| crystal | symmetry | system | theory | remark | result |
|---|---|---|---|---|---|
| amorphous InGaZnO4 of low density (5.53 g/cm³) | - | Ga atom (bonded to 6 O; to 5 O without the defect; 3.51 Å from the defect) at interstitial H (charge -1; as H on metal; nearest metals Ga at 1.6 Å, Zn at 1.7 Å, Ga at 3.1 Å, Ga at 3.1 Å and Ga at 3.1 Å) | DFT-r2SCAN | not checked against measurements; a learned potential made the glass; usually not the lowest form at this charge; without the cell's charged background, about 0.2 eV higher per unit of positive charge; with the core hole its sign may differ | initial-state contribution to the Ga 1s binding energy shift from the average over Ga atoms in the defect-free film 0.04 eV; initial-state Ga 1s core-level binding energy shift relative to the same atom in the defect-free structure -0.14 eV |
| Ru (0001), bare | - | (ethylcyclopentadienyl)(pyrrolyl)ruthenium adsorbed on a full inhibitor layer of acetic acid (bound by AcOH → C2H3O2* + ½ H2; 7.6 per nm²), less one molecule per cell,, lateral cell area: 1.57 nm² | transition-state theory on r²SCAN+rVV10 | not checked against measurements; with estimated vibrations | Arrhenius parameter Ea of molecular desorption at 250 °C 0.52 eV; log₁₀ of the Arrhenius prefactor for desorption of the intact molecule, in s⁻¹, at 250 °C 18.0; log10 of the rate coefficient for molecular desorption in s⁻¹ at 150 °C 11.7; log10 of the rate coefficient for molecular desorption in s⁻¹ at 250 °C 12.9 |
| amorphous Ta2O5 surface bearing 4.7 OH groups per nm² | - | reaction O-H* + Hf(NMe2)4 → O-Hf(NMe2)3* + HNMe2 (Hf(NMe2)4 = tetrakis(dimethylamido)hafnium) at a full inhibitor layer of butylphosphonic acid (bound by BuPO3H2 + OH* → PC4H10O3* + H2O; 4.7 per nm²), less one molecule per cell,, lateral cell area: 1.27 nm² | r²SCAN+rVV10 | not checked against measurements; a lower path may exist; from a constrained structure, not a true saddle; one patch of a glass that a learned potential made; the reference layer relaxed to a lower form; the slab has a lower form | TS energy relative to separated reactants 3.82 eV; surface reaction barrier starting from the adsorbed state 4.72 eV |
| amorphous SiO2 surface bearing 4.1 OH groups per nm² | - | reaction O-H* + SiH3Cl → O-SiH3* + HCl, lateral cell area: 1.45 nm² | r²SCAN+rVV10 | this method missed its lab check on barriers; one patch of a glass that a learned potential made; the reference surface relaxed to a lower form; the slab has a lower form | TS energy relative to separated reactants 0.40 eV |
| gaseous GaH2(NEtMe) | - | - | PBE0-D3(BJ) | - | central-atom-to-ligand Ga-H distance 1.546 angstrom; central-atom-to-ligand Ga-N distance 1.811 angstrom; intrinsic atomic orbital (IAO) charge of the central Ga atom 0.56 e; atoms-in-molecules (AIM) charge of the central Ga atom 1.29 e |
| gaseous BiMe | - | name: methylbismuth | ωB97M-V//ωB97X-D3(BJ) | - | bismuth 6p content of the orbital vacated by vertical electron removal 97 %; RMS radius of the orbital vacated by vertical ionization 1.7 angstrom |
| Si(100)-(2×1):H with one H per dimer atom | - | reaction Si-H* + RuCpEt(CO)2 → Si-Et* + RuH(C5H5)(CO)2 (RuCpEt(CO)2 = dicarbonyl(cyclopentadienyl)(ethyl)ruthenium), lateral cell area 1.18 nm², under 10 Pa of gas | transition-state theory on r²SCAN+rVV10 | this method missed its lab check on sticking probabilities; a lower path may exist; with estimated vibrations | log10 of the frequency factor for reaction of the adsorbed molecule in s⁻¹ at 250 °C 12.8; log10 of the rate constant from the adsorbed state in s⁻¹ at 250 °C -6.9 |
| H interstitial near Si3N4 on both polar faces of Al0.25Ga0.75N | - | 3.6 Å into the Al0.25Ga0.75N from interface 1, the metal face, (0001), of Al0.25Ga0.75N against Si3N4, bonded to 1 N at charge +1, bonded to 1 Al + 2 Ga at charge -1 | DFT-HSE06 | one site in one model; its depth differs with its charge; this method missed its lab check | (+1/-1) charge transition level above the VBM of Al0.25Ga0.75N 2.95 eV; trap level (+1/-1) below EC of Al0.25Ga0.75N 0.77 eV; E(+1/-1) − EV, with EV of amorphous Si3N4 2.16 eV; EC − Et (+1/-1, a-Si3N4) 2.29 eV |
| the Rh vacancy on Al/Rh-terminated CsCl-type RhAl(110) | - | ideal cut | RPBE + transition-state theory with r²SCAN vibrations | the same calculation in r2SCAN missed its lab check on pure metals' adatoms | log10[Dd (cm²/s)] across [001] at T = 300 °C -23.1; log10 [δ_sD_s (cm³/s)] across [001], 100 °C, stoichiometric compound -55.6; log10 [δ_sD_s (cm³/s)] across [001], 300 °C, stoichiometric compound -39.5; log10 [δ_sD_s (cm³/s)] across [001], 400 °C, stoichiometric compound -35.1 |
| cubic AlP | - | - | DFT-PBEsol | - | Al self-force constant (same in all directions) 10.8 eV/Å² |
| dissociative attachment process e + SnH3Br → Br + SnH3⁻ in the gas phase | - | - | r²SCAN-D4//ωB97X-D3(BJ) | not checked against measurements | thermodynamic energy threshold E_thr at 0 K 1.54 eV |
| wurtzite AlN with Zn on 8.33% of the cation sites and Hf on 8.33% of the cation sites | - | (0001) film at -3% biaxial strain, one quasi-random Al40Zn4Hf4N48 cell | r²SCAN+rVV10 | this method missed its lab check | k_t² 3.9 % |
| two H trapped at one O vacancy in amorphous In–Ga–Zn–O with an In:Ga:Zn cation ratio of 3:1:1 | - | per-site values, averaged | DD-PBE0 | a learned potential made the glass; not checked against measurements; a larger cell would probably lower r2SCAN's barrier at most sites | H2 formation barrier from two metal-bound H (lowest single hop, charge state 0) 1.21 eV |
| amorphous multicomponent oxide with In, Ga and Zn cations in a mole ratio of 5:1:6 | - | O atom (bonded to 2 In and 2 Zn; 3.86 Å from the defect) at an O vacancy holding one H (charge -1; as H on metal; the missing O was bonded to 1 In, 1 Ga and 1 Zn; nearest metals Ga at 1.6 Å, In at 2.2 Å, Zn at 2.9 Å, In at 3.3 Å and In at 3.5 Å) | LAK on r²SCAN geometries | such values missed their lab check; a learned potential made the glass; it may ionize in a larger cell; metals trap two of the electrons, and in HSE06 such forms are almost never as stable as charge +1 | C_Q(¹⁷O) 4.42 MHz |
| dissociation of GeCl3(NH2) into GeCl2(NH2) and Cl in the gas phase | - | - | PBE0-D3(BJ)//ωB97X-D3(BJ) | not checked against measurements | bond dissociation energy at 0 K 3.79 eV |
| α-Al2O3 | R-3c | Bi on Al's site, neutral, 1e20 defects/cm³ | HSE06 (partly with r²SCAN force constants) + T-matrix and Boltzmann transport | the same calculation in r2SCAN missed its lab check | average phonon-defect scattering rate at 2 THz due to force-constant changes only 0.82 ns⁻¹; average phonon-defect scattering rate at 3 THz due to force-constant changes only 4.4 ns⁻¹; average phonon-defect scattering rate at 4 THz due to force-constant changes only 16 ns⁻¹; average phonon-defect scattering rate at 6 THz due to force-constant changes only 170 ns⁻¹; average phonon-defect scattering rate at 8 THz due to force-constant changes only 180 ns⁻¹; average phonon-defect scattering rate at 12 THz due to force-constant changes only 200 ns⁻¹ |
| amorphous In-Zn oxide (In:Zn = 1:1) | - | O atom (bonded to 4 In; 3.04 Å from the defect) at an O vacancy (charge +2; the missing O was bonded to 3 In and 2 Zn; nearest metals In at 2.0 Å, In at 2.4 Å, Zn at 2.5 Å, Zn at 2.7 Å and In at 2.7 Å) | LAK on r²SCAN geometries | such values missed their lab check; a learned potential made the glass | C_Q(¹⁷O) 1.63 MHz |
| polar orthorhombic (Pca21) ZrO2 with Y on 12.5% of the cation sites, Ce on 6.25% of the cation sites and compensating vacancies on 3.12% of the O sites | - | stress-free, one quasi-random Zr26Y4Ce2O62 cell | r²SCAN+rVV10 | not checked against measurements; the polar phase is strongly distorted | Hill-averaged bulk modulus 195 GPa; VRH shear modulus 86 GPa |
| dissociation of adsorbed SiHOC(CH3)(CHC(CH3)(O)) into adsorbed SiOC(CH3)(CHC(CH3)(O)) and an adsorbed H atom on the (111) surface of Ir | - | - | harmonic transition-state theory on r²SCAN+rVV10//rev-vdW-DF2 | the same calculation in rev-vdW-DF2 missed its lab check on barriers | lg(k_fwd/s⁻¹) at 200 °C 10.2; lg(k_fwd/s⁻¹) at 300 °C 10.7; lg(k_fwd/s⁻¹) at 400 °C 11.1; lg(k_rev/s⁻¹) at 300 °C, site-normalised, unit coverages 9.6 |
| gas-phase reaction Zn(nPr)2 → Zn(nPr) + nPr | - | - | CCSD(T)//PBE0-D3(BJ) | the same calculation in ωB97M-V missed its lab check | enthalpy of bond dissociation at 298 K 297.9 kJ/mol |
| aniline adsorbed on bare C54-TiSi2(001) | - | coverage 0.64 per nm², intact | rev-vdW-DF2 | not checked against measurements; the thin slab distorts; the surface is metastable, as it has a lower form; a bond of the surface opens | adsorption energy E_ads (negative = exothermic) -1.62 eV |
| gas-phase dissociative electron attachment e⁻ + BMe2(O2CH) → BMe(O2CH) + CH3⁻ | - | - | r²SCAN-D4//ωB97X-D3(BJ) | not checked against measurements | thermodynamic energy threshold E_thr at 0 K 3.29 eV |
| disordered RuO2 layer on Ru(0001), with 3.8 OH per nm² (a model of ruthenium's native oxide) | - | HfCl4 adsorbed on a full inhibitor layer of aniline (bound by aniline + OH* → C6H6N* + H2O; 3.8 per nm²), less one molecule per cell,, 1.57 nm² cell | r²SCAN+rVV10 | its electronic state is in doubt; one patch of a glass that a learned potential made | nearest-neighbour distance from the molecule's Cl to inhibitor H 2.45 angstrom; shortest distance from the molecule's Hf to the surface's O 2.05 angstrom; height of the precursor Hf atom above the topmost heavy atom of the undisturbed layer -2.6 angstrom; net Bader charge of the adsorbed molecule -0.13 e |
| Fe3Al2Si4 | #63 | geometry optimized at the r²SCAN level, axis convention a < c < b | LAK + Boltzmann transport with a constant mean free path | the same calculation in r2SCAN missed its lab check; so anisotropic that a polycrystal's value can lie far from the mean; numerically unsure, as it hardly conducts in one direction | ordinary RH (B ∥ a, B → 0, 295 K) 76.5 ×10⁻¹⁰ m³/C; normal Hall coefficient at 295 K (low field along b, negative for n-type conduction) 4.18 ×10⁻¹⁰ m³/C; normal Hall coefficient at 295 K in a weak magnetic field parallel to c (negative for n-type conduction) 6.44 ×10⁻¹⁰ m³/C; direction-averaged ordinary low-field Hall coefficient RH at 295 K (negative for electrons) 29.1 ×10⁻¹⁰ m³/C |